DFT results

Formula; Space group; Theory; Remark; Result
Hf3ZrN; Pm-3m; PBEsol; -; incompressibility 154 GPa
K4Ba4As3P; P-43m; PBEsol; -; "transverse acoustic velocity vT in polycrystalline form 1.812 km s⁻¹; θD from the mean sound velocity 180.0 K"
Hf3Bi; Pm-3n; WC; -; formation energy per atom -0.05 eV per atom
BaYCuSe3; Cmcm; PBEsol; doubtful; total (electronic + ionic) dielectric constant 16.0